| Crystal | System | Functional | Remark | Segregation energy from an interstitial site in bulk CoSi2 (negative if bound) (most stable site) [eV] |
|---|---|---|---|---|
| interstitial F at the coincidence interface of Si-terminated CoSi2(111) with N-terminated wurtzite AlN(000-1) | 1 solute per 1.10 nm², 9:13 surface unit cell match, twist angle 13.9°, AlN strain 0.7% and 0.7% | DFT (r2SCAN) | not checked against measurements; an idealized interface, with no sites tried inside the AlN | -3.07 |